First-principles data

Li2BiNbO6 (space group P4/m) / MACE-MPA-0 (machine-learned potential) / average volume per atom 12.6 Å³ per atom
GeSiO4 (space group P2), -1.5% uniaxial strain along [001] / PET-OMAD-S (machine-learned potential) / average volume per atom 13.1 Å³ per atom